HSE06+D3(BJ) gives Sr$_3$Bi$_2$S$_4$Te$_2$ in R$\bar{3}$m a calculated bandgap energy of 1.35 eV.

DSH gives LaFAt2 in R3m a calculated bandgap energy of 3.75 eV.

HSE06 predicts that Cs2LiAgBr2Cl2 in Pmm2 has a calculated bandgap energy of 3.85 eV.

PBEsol+D3(BJ) gives MgZnSe2 in P-6m2 (remark: doubtful: so small a gap may close between the k-points) a calculated bandgap energy of 0.04 eV.

PBEsol predicts that TeSe in P6$_3$/mmc has a calculated bandgap energy of 0.00 eV. In experiments on Se0.5Te0.5 (alloy, P3121), the optical gap is 0.75 eV (approximate, nominal composition, optical absorption).

DD-PBE0 predicts that HfAl$_2$F$_8$ in C2/m (-1% (010) biaxial strain) has a calculated bandgap energy of 5.77 eV.

BLYP predicts that Zr$_2$GaSe$_4$ in P2/m has a calculated bandgap energy of 0.00 eV.

HSE06 predicts that 4H-Ge (+3% strain along [0001], no Poisson relaxation) has a calculated bandgap energy of 0.18 eV.

HSE06 gives TiVCSi in P$\bar{3}$m1 (-2.4% strain along [0001], no Poisson relaxation) a calculated bandgap energy of 0.00 eV.

HSE06 predicts that W2Pt2Se5Te3 in P3m1 has a calculated bandgap energy of 0.00 eV.

LDA gives Ir$_6$CdAl$_5$ in Cmmm a calculated bandgap energy of 0.00 eV.

HSE06 predicts that BaMgCu in P4/nmm (on the lattice of BaMgAu) has a calculated bandgap energy of 0.00 eV.